Computed values

1. SiO2(101) (α-cristobalite, 4.9 single silanols/nm²), band of the O-H stretch of OH bonded to B and Hf (mixed with the O-H stretch of weakly hydrogen-bonded OH bonded to Si; one mode per cell) at the reacting site after the step B-O-H* + HfCl4 → B-O-HfCl3* + HCl (earlier: BCl3 binds at O-H and loses Cl as HCl, then H2O replaces the grafted group's Cl with OH, releasing HCl (twice)), 1.6 nm² cell: DFT (PBEsol) (remark: the product may have lower forms) average length of the stretching bonds 0.975 Å